Calculated properties

Formula, System, Method, Remark, "ETS − EIS, with the adsorbed reactant as initial state [eV]", Transition-state energy referenced to the vapour-phase reactant [eV]
Mo(acac)3* → Mo(acac)2* + acac* on O-precovered Mo(110) (9.1 O/nm²), "1.75 nm² cell, acac: acetylacetonate", optB88-vdW//rev-vdW-DF2, the same calculation in rev-vdW-DF2 missed its lab check on clean surfaces' barriers; a lower path may have been missed, 0.21, -4.36
CH2NH_ads → CHNH_ads + H_ads on aluminum-terminated NiAl(100), -, r2SCAN+rVV10//rev-vdW-DF2, the same calculation in rev-vdW-DF2 missed its lab check, 0.82, -2.25